| Crystal | Space group | Case | Method | Calculated smallest direct gap [eV] |
|---|---|---|---|---|
| lanthanum scandium indium oxide (La2ScInO6) | P21/c, #14 | (010) facet, film 11.3 angstroms in thickness | MS1 | 3.158 |
| (100) Al5P3Sb2 surface | Imm2, #44 | film 8.1 angstroms in thickness | HSE06 | 1.810 |